First-principles data

With r2SCAN+SOC, we obtain for Ga2TiF8 [C2/m] a calculated minimum vertical band gap of 2.479 eV.
With GGA-PBEsol, we obtain for V_Rh[0] (12-fold site) in Rh6MnTi5 [P2/m] (24-atom cell, from the pure elements) a formation energy E_f of 2.33 eV.
With r²SCAN, we obtain for the (0 0 1) facet of Cu5Au6Ni [Immm] (17.9 Å film) a calculated band gap of 0.00 eV.
Calculations on Sc2Si2O7 [P21/c] with HSE yield a calculated band gap of 6.62 eV.
Calculations on TiHf2S2Se4 [C2/m] with r2SCAN+SOC (remark: doubtful: it includes the strain energy of another functional's geometry) yield a formation enthalpy of -1.55 eV per atom.
Calculations on GaBaNaF6 [P312] with HSE yield a calculated maximum bandgap in the neighbourhood of the Fermi energy of 8.432 eV and a calculated E_LUMO − E_HOMO of 8.432 eV.
With r²SCAN, we obtain for the (0 1 0) facet of Co4Ir3 [P-1] (10.4 Å film) a N(E) within ~0.2 eV of E_F of 1.143 states/eV per atom, a spin polarisation near the Fermi level of -22.76 % and a largest atomic spin magnetic moment of 2.041 Bohr magnetons.
Calculations on VCsCl6 [F-43m] with GGA-PBEsol yield a formation enthalpy of -1.34 eV per atom.
With r²SCAN, we obtain for Hg substituting for Zn in MgCd2Zn2O5 [I-4m2] (1 in 10) a lattice parameter along the a axis of 3.358 angstrom, a length of lattice vector c of 24.20 angstrom, an average of the 4 shortest interatomic distances from the doping site of 2.257 angstrom and a relative change in mean atomic volume of 1.571 %.
Calculations on Bi_Se in fischesserite AuAg3Se2 (1 in 8) with GGA-PBEsol yield an energy of substitution of 0.87 eV.
With GGA-PBEsol, we obtain for the (001) surface of BaPt4Si4 [I4/m] (4.6 Å film) a specific surface energy of 1.14 J/m^2.
With GGA-PBEsol, we obtain for Br_Se (site 3 of 3) in orthorhombic ZnCu2SiSe4 (1 in 16) a calculated maximum bandgap in the neighbourhood of the Fermi energy of 0.255 eV and a calculated E_LUMO − E_HOMO of 0.000 eV. Measurements on undoped ZnCu2SiSe4 (orthorhombic, wurtzite-derived, Pmn21) find a band gap of 2.2 eV.